Computed values

[ωB97M-V//r2SCAN+rVV10] GaMe3 adsorbed on α-cristobalite SiO2(101) with 4.9 Cl per nm², coverage 0.61 per nm², reacted: split into GaC2H6Cl (with Cl from the surface, unbound) and CH3 (on Si), 1 Ga-C bond opened (remark: not checked against measurements; other products may be lower): reactive adsorption energy from the gas (negative if exothermic) = -1.23 eV
[r2SCAN] orthorhombic ZrSi2 (zirconium disilicide) (Cmcm), substitutional potassium impurity at the silicon site, energetically preferred site among the inequivalent ones: Bader charge of K = 0.54 e, magnetic moment of K = 0 μB, relaxation volume = 17.2 Å³, shortest K-Si distance = 2.83 Å, shortest K-Zr distance = 2.97 Å
[r2SCAN ΔSCF] monoclinic gallium oxide, lithium interstitial complexed with a substitutional carbon impurity at the oxygen site, charge -1, on the O site with 4 Ga at 1.87 to 2.07 Å, atom: Li with 3 O at 1.80 to 1.89 Å, 1 C at 2.21 Å and 2 Ga at 2.25 to 2.30 Å, part of the defect (remark: such values missed their lab check, which had only other elements): core-level Li 1s binding-energy shift (relative to Li on Ga's site at charge -2) = 0.77 eV, initial-state part of the Li 1s shift (relative to Li on Ga's site at charge -2) = 1.43 eV, final-state (screening) part of the Li 1s shift (relative to Li on Ga's site at charge -2) = -0.66 eV
[rev-vdW-DF2//r2SCAN+rVV10] Ru(10-10) slab, initially bare, with S surface coverage of 2.2 atoms per square nanometre, 0.92 nm² surface cell (remark: r2SCAN+rVV10 missed its lab check on level shifts; r2SCAN+rVV10's magnetism here may be an artefact): work function = 5.01 eV, change in work function from the unmodified surface = 0.00 eV
[r2SCAN+rVV10] pristine GaAs(110), etch step *GaF + HF(g) → *GaF-F + H (on 1 As) (HF splitting its H-F bond; once the site has reacted with 1 HF), 1.35 nm² surface cell (remark: the saddle covers only a later part of the step): zero-point correction to the activation barrier (from the adsorbed state) = -0.11 eV, zero-point correction to the transition-state energy (relative to the separated reactants) = -0.09 eV
[r2SCAN] amorphous In-Ga-Zn-O (In:Ga:Zn = 3:1:1), H atom (of a hydroxyl; nearest O at 0.973 and 2.11 Å; its O has Zn at 1.98 Å (which has 4 O), In at 2.10 Å (5 O)) at interstitial H (charge +1; as a hydroxyl; nearest metals Zn at 2.4 Å, In at 2.6 Å, In at 2.7 Å, In at 2.8 Å and In at 3.4 Å) (remark: such values missed their lab check, which had only other elements; a learned potential made the glass): quadrupole coupling C_Q of ²H = 0.273 MHz, field-gradient asymmetry η = 0.09
[rev-vdW-DF2] subsurface interstitial O under the Ir(111) surface, the most weakly bound atom of an adsorbed layer of 15.5 O atoms/nm² (9 per cell), with the others left on the surface, most stable site up to 2.15 Å deep (remark: metastable, as a structure with a displaced host atom lies lower): vibrational frequency of O in the fixed host (lowest of three modes) = 670 cm⁻¹, vibrational frequency of O in the fixed host (middle of three modes) = 683 cm⁻¹, vibrational frequency of O in the fixed host (highest of three modes) = 761 cm⁻¹
[DD-PBE0 on HSE06 geometries] 4H-silicon carbide (P6_3mc), missing carbon atom complexed with a substitutional vanadium impurity at the silicon site, 4H polytype, charge 0, spin 1/2, on the hexagonal site of C and the hexagonal site of Si, about Cs symmetry, nucleus: V with 3 C at 2.05 Å, part of the defect and with the most spin: net spin on the atom (in its Voronoi cell) = 1.132 electrons
[r2SCAN] Ga on Si's site near the interface of amorphous SiO2 on amorphous InGaZnO4 (model 2), 0.6 Å from interface 1 in a-SiO2, coordinated by 4 O (remark: one site in one model; shallow levels aren't counted): stable charge with the Fermi level at the VBM of amorphous InGaZnO4 = 0.00 e, stable charge with the Fermi level at the CBM of amorphous InGaZnO4 = -1 e
[HSE06 ΔSCF on r2SCAN geometries] α-alumina (R-3c), substitutional zinc impurity at the aluminum site complexed with a substitutional gallium impurity at the aluminum site, charge -1, atom: O with 2 Al at 1.80 to 1.88 Å, 1 Zn at 1.94 Å and 1 Ga at 2.00 Å, 1.9 Å from the defect (remark: such values missed their lab check): core-level O 1s binding-energy shift (relative to the perfect crystal) = -0.86 eV
[HSE06+D3(BJ)//r2SCAN+rVV10] Ag adatom on single-layer 1T-PtS2 (remark: the same calculation in r2SCAN+rVV10 missed its lab check on metal adatoms): adsorption energy from the free atom (negative if bound) = -1.243 eV
[PBEsol] (NH2 + H)/AlN(10-10) at full coverage (one NH2 atop each surface Al, one H atop each surface N), band of the Al-N stretch of NH bonded to Al and Mo (mixed with the Mo-N stretch of NH bonded to Al and Mo; one mode per cell) at the reacting site after the step N-H* + MoO2Cl2 → N-MoO2Cl* + HCl, cell area 0.9 nm² (remark: not checked against measurements; the product may have lower forms): infrared intensity (per cell, field normal to the surface) = 52 km/mol